First-principles data

| Compound | Symmetry | System | Functional | Remark | Work function [eV] | measured |
|---|---|---|---|---|---|---|
| HfN | P63/mmc | (11-20) surface, 6.3 Å film | PBEsol | - | 3.59 | HfN (Fm-3m): work function 3.7 eV |
| BaAgZn2 | R3m | (11-20) surface, 9.0 Å film | r2SCAN+SOC | - | 2.99 | - |
| TiSi2-type RuAl$_2$ | - | (100) face, 3.5 Å slab | r2SCAN | - | 3.76 | - |
| Mo2Zn | - | (10-10) film, about 12 Å thick ({211} on the underlying cubic axes), with Nb for the outermost Mo | r2SCAN | doubtful | 3.60 | - |